{"formula": "SrCuNiP2", "sg": "I-4m2", "case": "Co substituting for Ni, 1 in 5", "xc": "mBEEF", "remark": "doubtful: it includes the strain energy of another functional's geometry", "substitution energy [eV]": 0.52}
{"formula": "lithium aluminum molybdate", "sg": "#2", "case": "substitutional tungsten impurity at the molybdenum site (WMo) (site 1 of 2), site fraction 1/8", "xc": "DFT (PBEsol)", "remark": "doubtful: the cell isn't fully relaxed", "substitution energy [eV]": -0.64}
{"formula": "Ca2Ir4ZnGe3", "sg": "#21", "case": "substitutional antimony impurity at the germanium site (SbGe) (5-fold site), site fraction 1/9", "xc": "DFT (PBEsol)", "substitution energy [eV]": 0.75}
{"formula": "YScSe2", "sg": "#166", "case": "substitutional sulfur impurity at the selenium site (SSe), site fraction 1/14", "xc": "PET-OMat-S (machine-learned potential)", "substitution energy [eV]": -0.69}
{"formula": "Sr2CaLaIr", "sg": "P4/mmm", "case": "Ni substituting for Ir, 1 in 6", "xc": "vdW-DF-C09", "remark": "doubtful: it includes the strain energy of another functional's geometry", "substitution energy [eV]": 1.10}
{"formula": "LaYbS3", "sg": "Cmcm", "case": "Ba substituting for La, 1 in 6", "xc": "TM", "remark": "doubtful: it includes the strain energy of another functional's geometry", "substitution energy [eV]": 2.12}
{"formula": "Ti3MoRu2", "sg": "P4/mmm", "case": "Ag substituting for Ru, 1 in 8", "xc": "HSE06 hybrid DFT", "substitution energy [eV]": 2.37}
{"formula": "Cs4Au2AsBi", "sg": "#38", "case": "substitutional antimony impurity at the bismuth site (SbBi), site fraction 1/4", "xc": "HSE06 hybrid DFT", "substitution energy [eV]": -0.32}
{"formula": "cubic hafnium pyrovanadate", "sg": "#205", "case": "substitutional lutetium impurity at the hafnium site (Lu_Hf), site fraction 1/4", "xc": "r2SCAN meta-GGA", "remark": "doubtful", "substitution energy [eV]": 2.89}
{"formula": "Mg3ZnGe2O8", "sg": "#166", "case": "substitutional silicon impurity at the germanium site (SiGe), site fraction 1/4", "xc": "HSE06 hybrid DFT", "remark": "doubtful: it includes the strain energy of another functional's geometry", "substitution energy [eV]": -3.04}
{"formula": "Tl5F3Br2", "sg": "#12", "case": "substitutional sulfur impurity at the fluorine site (SF) (4-fold site), site fraction 1/9", "xc": "DFT (PBEsol)", "substitution energy [eV]": 3.59}
{"formula": "TaNb2C3", "sg": "#12", "case": "substitutional silicon impurity at the carbon site (SiC) (site 1 of 2), site fraction 1/18", "xc": "r2SCAN+rVV10", "substitution energy [eV]": 3.54}
{"formula": "FeSi-type RuSi", "sg": "P213", "case": "Li substituting for Si, 1 in 16", "xc": "LAK", "remark": "doubtful: it includes the strain energy of another functional's geometry", "substitution energy [eV]": 1.36}
{"formula": "Cu2HfP2", "sg": "#164", "case": "substitutional tantalum impurity at the hafnium site (TaHf), site fraction 1/6", "xc": "r2SCAN meta-GGA", "substitution energy [eV]": 2.14}
{"formula": "Zr2AuC", "sg": "#194", "case": "substitutional boron impurity at the carbon site (BC), site fraction 1/8", "xc": "HSE06 hybrid DFT", "remark": "doubtful: it includes the strain energy of another functional's geometry", "substitution energy [eV]": 0.93}
{"formula": "Sc12ZrIn3", "sg": "#123", "case": "substitutional tin impurity at the indium site (SnIn) (site 2 of 2), site fraction 1/6", "xc": "HSE06 hybrid DFT", "substitution energy [eV]": -0.46}